{"formula": "(1 1 0)-oriented RhPdZnAl surface", "sg": "P4mm", "case": "thickness t = 10.7 Å", "xc": "HSE06", "mean density of states in a window of roughly ±0.2 eV centred on EF [states/eV per atom]": 0.276}
{"formula": "MoCoNi2", "case": "film with its surfaces parallel to the (001) planes, ~8 Å thick ({0001} of the parent hexagonal lattice), outermost Co replaced by Ag", "xc": "PBEsol", "mean density of states in a window of roughly ±0.2 eV centred on EF [states/eV per atom]": 1.123}
{"formula": "(0 1 0)-oriented Ni3AgSn3 surface", "sg": "Cm", "case": "thickness t = 8.2 Å", "xc": "r2SCAN+rVV10", "mean density of states in a window of roughly ±0.2 eV centred on EF [states/eV per atom]": 0.603}
{"formula": "Sc2PtSn", "case": "film with its surfaces parallel to the (110) planes, ~9 Å thick, indexed on the ordered crystal's axes", "xc": "MS-B86bl", "mean density of states in a window of roughly ±0.2 eV centred on EF [states/eV per atom]": 0.365}
{"formula": "Ca3PdCu", "sg": "P21/m", "case": "(010) surface, 4.2 Å film", "xc": "GAM", "mean density of states in a window of roughly ±0.2 eV centred on EF [states/eV per atom]": 0.660}
{"formula": "(1 1 1)-oriented RhO2 surface", "sg": "Pa-3", "case": "thickness t = 8.3 Å", "xc": "TM", "mean density of states in a window of roughly ±0.2 eV centred on EF [states/eV per atom]": 0.783}
{"formula": "V8Mo", "sg": "I4/mmm", "xc": "r2SCAN", "mean density of states in a window of roughly ±0.2 eV centred on EF [states/eV per atom]": 1.460}
{"formula": "(0001)-oriented BaPb3 surface", "sg": "R-3m", "case": "thickness t = 22.9 Å", "xc": "HSE06", "mean density of states in a window of roughly ±0.2 eV centred on EF [states/eV per atom]": 0.397}
{"formula": "Rh3Ga2Al2", "sg": "R-3m", "xc": "WC", "mean density of states in a window of roughly ±0.2 eV centred on EF [states/eV per atom]": 0.481}
{"formula": "(0 1 0)-oriented Rh5Sn surface", "sg": "Cmmm", "case": "thickness t = 17.4 Å", "xc": "PBEsol", "mean density of states in a window of roughly ±0.2 eV centred on EF [states/eV per atom]": 1.263}
{"formula": "(1 1 0)-oriented SrCaPtAu surface", "sg": "F-43m", "case": "thickness t = 5.1 Å", "xc": "TM", "remark": "doubtful", "mean density of states in a window of roughly ±0.2 eV centred on EF [states/eV per atom]": 0.436}
{"formula": "HfTaGe", "sg": "P4/nmm", "xc": "r2SCAN+SOC", "mean density of states in a window of roughly ±0.2 eV centred on EF [states/eV per atom]": 0.370}
{"formula": "Rh2Ni3", "case": "(001) film, about 13 Å thick ({110} on the underlying cubic axes), with Pt for the outermost Ni", "xc": "PBEsol", "remark": "doubtful", "mean density of states in a window of roughly ±0.2 eV centred on EF [states/eV per atom]": 1.753, "largest atomic spin magnetic moment [Bohr magnetons]": 0.650}
{"formula": "NbW2Mo3", "sg": "Cmmm", "case": "(010) surface, 14.2 Å film", "xc": "HISS", "mean density of states in a window of roughly ±0.2 eV centred on EF [states/eV per atom]": 0.746}
{"formula": "Y2PdCuAl4", "sg": "Amm2", "xc": "HSE06", "mean density of states in a window of roughly ±0.2 eV centred on EF [states/eV per atom]": 0.223}
{"formula": "Rh4PtGa5", "sg": "P4/mmm", "xc": "r2SCAN+SOC", "mean density of states in a window of roughly ±0.2 eV centred on EF [states/eV per atom]": 0.326}
{"formula": "(1 1 0)-oriented CaZr4Zn5 surface", "sg": "P4/mmm", "case": "thickness t = 9.5 Å", "xc": "r2SCAN+SOC", "mean density of states in a window of roughly ±0.2 eV centred on EF [states/eV per atom]": 0.753}
{"formula": "(11-20)-oriented InAuCuBi surface", "sg": "P3m1", "case": "thickness t = 6.5 Å", "xc": "PBEsol", "mean density of states in a window of roughly ±0.2 eV centred on EF [states/eV per atom]": 0.539}
{"formula": "AuCuSn3", "sg": "P-1", "case": "(100) surface, 7.7 Å film", "xc": "HSEsol", "remark": "doubtful", "mean density of states in a window of roughly ±0.2 eV centred on EF [states/eV per atom]": 0.295}
{"formula": "Mg4ScZn5", "sg": "P4/mmm", "xc": "HISS", "remark": "doubtful", "mean density of states in a window of roughly ±0.2 eV centred on EF [states/eV per atom]": 0.284}
{"formula": "(0 0 1)-oriented Ni5GeAs2 surface", "sg": "Immm", "case": "thickness t = 16.8 Å", "xc": "HSE06", "mean density of states in a window of roughly ±0.2 eV centred on EF [states/eV per atom]": 0.342}
{"formula": "MgY2S3", "sg": "P-3m1", "xc": "PBEsol", "remark": "doubtful", "mean density of states in a window of roughly ±0.2 eV centred on EF [states/eV per atom]": 0.255}
{"formula": "MgHf2Ir3", "sg": "P4/mmm", "xc": "LDA", "remark": "doubtful", "mean density of states in a window of roughly ±0.2 eV centred on EF [states/eV per atom]": 0.454}
{"formula": "(0001)-oriented Fe2Al surface", "sg": "P-3m1", "case": "thickness t = 5.1 Å", "xc": "HSE06", "mean density of states in a window of roughly ±0.2 eV centred on EF [states/eV per atom]": 0.231, "spin polarisation near the Fermi level [%]": -20.75, "largest atomic spin magnetic moment [Bohr magnetons]": 2.938}